Simulation summary

## ZnGeAsP [Cc], Sb on Ge's site, in the growth that favours it most
r²SCAN with HSE06 band edges results
defect formation energy at mid-gap: 1.14 eV